crystal, symmetry, case, functional, result
MnFe3Si4, "R3, No. 146", "double counting: fixed, kelvin: 600", "r2SCAN+DMFT at 600 K with a fixed double counting, paramagnetic", computed paramagnetic-phase band gap from dynamical mean-field theory 0.0 eV
LaCo2Ge2, "I4/mmm, No. 139", "double counting: fixed, kelvin: 600", "r2SCAN+DMFT at 600 K with a fixed double counting, paramagnetic", computed paramagnetic-phase band gap from dynamical mean-field theory 0.0 eV
V2MnSi6, "C222, No. 21", "j: 0.95, double counting: fixed, kelvin: 600", "r2SCAN+DMFT at 600 K with J = 0.95 eV and a fixed double counting, paramagnetic", computed paramagnetic-phase band gap from dynamical mean-field theory 0.0 eV; correlation-induced mass enhancement calculated with DMFT 1.44; DMFT electronic specific heat coefficient per formula unit 19.4 mJ/(mol K²); largest dynamically screened local magnetic moment along a single axis in the paramagnetic phase (DMFT) 0.48 Bohr magnetons; largest equal-time local moment ⟨m_z²⟩^(1/2) from dynamical mean-field theory (DMFT) 1.95 Bohr magnetons
Fe4Co, "I4/mmm, No. 139", "double counting: fixed, kelvin: 600", "r2SCAN+DMFT at 600 K with a fixed double counting, paramagnetic", computed paramagnetic-phase band gap from dynamical mean-field theory 0.0 eV; largest dynamically screened local magnetic moment along a single axis in the paramagnetic phase (DMFT) 2.09 Bohr magnetons; largest equal-time local moment ⟨m_z²⟩^(1/2) from dynamical mean-field theory (DMFT) 2.49 Bohr magnetons